Calculated properties

Calculations on cubic Fe11Si5 [Pm-3m] with r²SCAN yield an average formation energy E_f for a vacancy set of 0.15 eV.

With r²SCAN+U ΔSCF, scaled to measurement, we obtain for monoclinic LiYSiO4 [P21/c] an estimated lowest 4f→5d absorption energy of Ce³⁺ of 3.79 eV.

Calculations on trigonal Mg4CdTe5 [P3m1] with r²SCAN with spin-orbit coupling yield a Rashba contribution to the spin texture at the conduction band edge (r2SCAN) of 100 %, a uniaxial spin fraction at the CB edge (r2SCAN) of 50 %, a r2SCAN overall share of conduction-band-edge spins along a single axis of 50 % and a valence-band-edge valley splitting calculated with r²SCAN of 0.000 meV.

With PBE0, we obtain for triclinic Zr15TaO32 [P1] (remark: the magnetic order is undecided) a largest site-resolved magnetic moment of 0.35 μ_B and a μ0M of 0.02 T.

Calculations on triclinic Na2Ni7O14 [P-1] with r²SCANh yield a calculated band-gap energy of 1.45 eV.

Calculations on the (001) face of orthorhombic Cu5Al3 [Cmmm] with r²SCAN yield a surface energy σ of 1.41 J/m2.

With r²SCAN, we obtain for orthorhombic LaMgB3O7 [Cmme] a net magnetization of 0.00 μ_B/atom.

With r²SCAN, we obtain for the (211) face of cubic Lu2Ru2O7 [Fd-3m] a surface energy σ of 1.84 J/m2.